crystal, symmetry, case, theory, result
Ca2La3RuPb3, "P6_3/mcm, no. 193", -, r²SCAN, crystallographic density Dx 7.28 g/cm^3; energy above the lowest-energy combination of other phases 45 meV/atom; cohesive energy of the solid 4.07 eV/atom; density of states at the Fermi level 0.54 per eV per atom
AlTiTaN4, "I2_12_12_1, no. 24", -, r²SCAN, crystallographic density Dx 6.77 g/cm^3; energy above the lowest-energy combination of other phases 80 meV/atom; cohesive energy of the solid 6.50 eV/atom
Nd2PdBi, "C2/c, no. 15", nonmagnetic calculation, r²SCAN, crystallographic density Dx 8.74 g/cm^3; density of states at the Fermi level 0.759 per eV per atom
Be2SiON2, "Pmc2_1, no. 26", -, r²SCAN, crystallographic density Dx 3.17 g/cm^3; energy above the lowest-energy combination of other phases 27 meV/atom; cohesive energy of the solid 6.01 eV/atom